HSE06 hybrid DFT run on wurtzite BeO (P6₃mc), migration of the ruthenium interstitial, singly positive, unpaired electrons: 1 finished: migration energy for two-dimensional diffusion in the (0 0 1) plane = 1.25 eV
CCSD(T) embedded in RPA+ run on zinc-blende InP, migration of the antimony interstitial, triply positive finished: migration energy for three-dimensional diffusion = 0.89 eV
r2SCAN meta-GGA run on monoclinic ZrO₂ (P2₁/c), migration of the sodium interstitial, singly positive finished: migration energy for two-dimensional diffusion in the (1̄ 0 2) plane = 2.46 eV, three-dimensional diffusion barrier (upper limit) = 2.59 eV
r2SCAN meta-GGA run on ordered ferroelectric Hf₀.₅Zr₀.₅O₂ (Pc), migration of the potassium interstitial, singly positive finished: energy barrier for migration along [0 0 1] = 1.60 eV, E_m in the (0 1 0) plane (upper bound) = 1.69 eV, three-dimensional diffusion barrier (upper limit) = 2.42 eV